Simulation summary

According to r²SCAN+rVV10, a surface Ru atom (bonded to H, 6 Al and 4 Ru; level with the adsorbate-free surface's top heavy atom) beside reacted RuCp2 (split into C10H9Ru (on Al and Ru) and H (on Ru)) on bare RuAl(110) (coverage 1.00 per nm²) (remark: other products may be lower) has a r(Ru-H) of 1.83 Å, a minimum Ru–Al bond length of 2.57 Å, a maximum Ru–Al bond length of 2.61 Å, a smallest bonded Ru–Ru distance of 2.92 Å and a d_max(Ru–Ru) of 3.02 Å.
At the r²SCAN+rVV10 level, a surface Ru atom (bonded to H and 9 Ru; level with the adsorbate-free surface's top heavy atom; one of 2 alike) beside reacted trisilylamine (split into H6NSi3 (on Ru) and 3 × H (on Ru)) on bare (0001)-oriented ruthenium surface (surface concentration Γ = 0.99 nm⁻²) (remark: other products may be lower) shows a r(Ru-H) of 1.90 Å, a smallest bonded Ru–Ru distance of 2.58 Å and a d_max(Ru–Ru) of 2.71 Å.